gaseous GeI4⁻, doublet, anion of: germanium tetraiodide by ωB97X-D3(BJ) -> Hirshfeld charge on the Ge atom 0.12 e, Hirshfeld charge on each I atom -0.28 e, Hirshfeld spin population on the Ge atom 0.17, Hirshfeld spin population on each I atom 0.20